Crystal & Space group & Case & Functional & Phonon frequency below which 50% of the heat is carried [cm^-1] & Phonon frequency below which 90% of the heat is carried [cm^-1] \\
\hline
SrGeSe2 & Pmc21 & at 600 K & r2SCAN+rVV10 & 50 & 120 \\
Mg$_4$B$_6$O$_{12}$Se & I$\bar{4}$3m & at 600 K & r²SCAN & 79 & 515 \\
Ba2ZnSc(BO3)3 & P-1 & at 600 K & r²SCAN & 45 & 167 \\
cubic BaF2 & Fm-3m & at 300 K & r²SCAN & 48 & 131 \\
CsTmSiS4 & P212121 & 300 K & r2SCAN+rVV10 & 40 & 127 \\
MnCr2F8 & I-42m & at 600 K & r2SCAN+U & 84 & 250 \\
La4N2Te3 & Pnma & at 600 K & r2SCAN+rVV10 & 34 & 351 \\
AlMn$_3$Te$_6$ & Pm & at 300 K & r2SCAN+rVV10 & 31 & 73 \\
Mn$_3$SiO$_4$F$_2$ & Pnma & at 300 K & r2SCAN+U & 65 & 156 \\
MgAg$_2$GeSe$_4$ & I$\bar{4}$ & at 300 K & r2SCAN+rVV10 & 34 & 103 \\
SnIn$_2$MgO$_6$ & R3 & at 600 K & r²SCAN & 61 & 118 \\
IrPtAgO$_6$ & P$\bar{3}$1c & at 300 K & r²SCAN & 60 & 141 \\